Simulation summary

GaPt3 (101) (I4/mcm), 11.2 Å thick film; TM (remark: doubtful: it includes the strain energy of another functional's geometry); specific surface energy: 2.00 J/m^2
WNbB (Cmcm); PBEsol; Debye temperature from elastic wave velocities: 538.1 K
RhIr2Cr (P4/mmm), neutral V_Rh, 32-atom supercell; BEEF-vdW (remark: doubtful); total magnetization of the cell: 10.44 μB
SrWGaO5 (C2/c), Nb substituting for W, 1 in 4; PBEsol; energy of substitution: -2.46 eV